PBEsol predicts that a neutral O vacancy (site 2 of 4) in SrCaU2O8 (space group P2/m) (24-atom cell) (remark: doubtful) has a largest atomic spin magnetic moment of 0.808 μ_B.
HSE06 predicts that Cs4IrS3O (space group P1) (remark: not the ground state) has a largest atomic spin magnetic moment of 1.216 μ_B.